Simulation summary

* trigonal B2InP2Sb in P3m1, No. 156: DFT-HSE06 (remark: doubtful: it includes the strain energy of another functional's geometry) E_form 0.20 eV per atom
* rock-salt OSr in Fm-3m, No. 225: revTPSS E_form -2.77 eV per atom; vs experiment: formation enthalpy = -592 kJ/mol (NaCl type, 298 K)
* trigonal Cu2GaO4Sc in P-3m1, No. 164: DFT-PBEsol E_form -1.90 eV per atom
* tetragonal ordered Nb2Te0.75Se0.25 in I4mm, No. 107: r2SCAN+D3(BJ) E_form -0.41 eV per atom
* rhombohedral ordered Sn0.5Ge0.5Se0.25Te0.75 in R3m, No. 160: DFT (LDA) (remark: doubtful: it includes the strain energy of another functional's geometry) E_form -0.23 eV per atom
* tetragonal ordered Cd0.2Zn0.8Te in I-4m2, No. 119: mBEEF (remark: doubtful: it includes the strain energy of another functional's geometry) E_form -0.52 eV per atom
* NaAlGeO4 in I-4: SevenNet-l3i5 (machine-learned potential) E_form -2.24 eV per atom
* tetragonal InO4V in I4_1/a, No. 88: r2SCAN+D3(BJ)-ATM E_form -2.25 eV per atom
* Cd3Ag3Al2 in P-62m: PET-OMAD-S (machine-learned potential) E_form 0.05 eV per atom
* orthorhombic O5Sb2Si in Cmc2_1, No. 36: DFT-r2SCAN (remark: doubtful: it relaxed to a cell whose proportions differ from the given one's by over 8%) E_form -1.95 eV per atom
* orthorhombic O6PbSrTi2 in Pmm2, No. 25: MACE-MPA-0 (machine-learned potential) E_form -2.88 eV per atom
* In8PAs7 in R3m: DFT (LDA) (remark: doubtful: it includes the strain energy of another functional's geometry) E_form -0.20 eV per atom